Calculated properties

Co on Sn's site in Zn2SnO4 (P4122) was studied in r2SCAN with HSE06 band edges (remark: a further charge may be stable; this method missed its lab check), where its highest stable charge state equals 1 e and its lowest stable defect charge state equals -1 e.